AlHI2 (space group P21)
functional: r²SCAN+rVV10
K_0: 8 GPa

Ca₆CrRuN₆ (space group R3, No. 146)
functional: DFT (r2SCAN)
K_0: 96 GPa

Hf12Be4PbSi8Te4 (space group C2/m)
functional: r²SCAN+rVV10
K_0: 92 GPa

Li₃Ta₃B₈ (space group R-3m, No. 166)
functional: DFT (r2SCAN)
K_0: 88 GPa